## Sn on Ga's site with added H near the interface of amorphous Al2O3 on β-Ga2O3(-201), at a depth of 2.3 Å inside the β-Ga2O3, measured from interface 1
r2SCAN results
remark: one site in one model; shallow levels aren't counted; its depth differs with its charge
stable charge across the gap of β-Ga2O3: 2 e